Simulation summary

Crystal  Symmetry  System  Method  Remark  Result
H–Si(100)(2×1) with one Si–H bond per dimer atom  -  gain peak (mostly the bend of CH bonded to two C and Hf; the higher in wavenumber of 2 such) in the infrared difference spectrum (after less before, reacting groups only, field normal to the surface, 20 cm-1 line width) of the step Si-H* + HfCp(NMe2)3 → Si-Hf(C5H5)(NMe2)2* + HNMe2, lateral cell size 1.2 nm²  r2SCAN+rVV10  not checked against measurements; this method's intensities are noisy on Si and Ge, and weak ones by twofold or more; the product may have lower forms  height-matched single-line IR intensity gained per simulation cell 5.2 km/mol
gas-phase bond fission of AsO2H yielding AsO2 + H  -  -  r2SCAN-D4//ωB97X-D3(BJ)  not checked against measurements  bond dissociation energy (BDE) at 0 K 2.29 eV
O vacancy occupied by a single H atom in amorphous In-Ga-Zn-O (In:Ga:Zn = 2:1:1)  -  charge -1, with H bonded to Zn at 1.85 Å, In at 2.02 Å, Zn at 2.10 Å, and 2.47 Å from the nearest O  r2SCAN  a learned potential made the glass; this method's wavenumbers just missed their lab check  frequency of the highest harmonic H mode 1173 cm^-1; H Bader charge -0.50 e
magnesium aluminate spinel  Fd-3m  La atom occupying an Al lattice site (LaAl)  HSE06  this charge state isn't settled  minimum La–O interatomic distance in charge state +1 2.21 angstrom; La displacement from the ideal lattice site, charge state +1 0.01 angstrom; minimum La–O interatomic distance in charge state 0 2.28 angstrom; La displacement from the ideal lattice site, charge state 0 0.01 angstrom; minimum La–O interatomic distance in charge state -1 2.31 angstrom; La displacement from the ideal lattice site, charge state -1 0.01 angstrom
unsupported 6-cation-layer (001) slab cleaved from ferroelectric o-HfO2 (Pca21)  -  [001] polar axis, F⁻ ions added on the positive face and oxygen replaced with fluorine on the negative, 2 per face per 26 Å², face polarity from the unrelaxed cut  LDA on r2SCAN+rVV10 geometries  not checked against measurements; the film left that phase as it relaxed, and what it became depends on the search; rough, as the bare film leaves this phase  energy change ΔE on adding charges to the faces of the bare film by uptake of HF and loss of H2O (per pair, negative when favoured) -3.094 eV
dissociative electron capture by gaseous CF3CH=CF2 to yield CF2CHCF2 and F⁻  -  parent molecule: 1,1,3,3,3-pentafluoropropene  B2GP-PLYP-D3(BJ)//ωB97X-D3(BJ)  not checked against measurements  thermochemical reaction threshold ΔE(0 K) 1.63 eV
hydroxylated (0001) surface of α-Al2O3 at a bridging OH coverage of 15.3 nm⁻²  -  band of the Mo-F stretch of F bonded to Mo (one mode per cell) at the reacting site after the step O-MoF5* + H2O → O-MoF4(OH)* + HF (earlier: MoF6 binds at O-H and loses F as HF), lateral cell size 1.4 nm²  r2SCAN+rVV10  such values missed their lab check in r2SCAN+rVV10; the product may have lower forms  harmonic wavenumber 693 cm^-1; harmonic wavenumber after deuteration (H → D) 690 cm^-1
amorphous InZnO_x (In/Zn = 5/1)  -  O atom (bonded to 4 In; 3.11 Å from the defect) at an O vacancy (charge 0; the missing O was bonded to 3 In and 1 Zn; nearest metals In at 1.8 Å, Zn at 2.4 Å, In at 2.6 Å, In at 2.7 Å and In at 3.0 Å)  LAK on r2SCAN geometries  such values missed their lab check; a learned potential made the glass; it may ionize in a larger cell  C_Q(¹⁷O) 1.21 MHz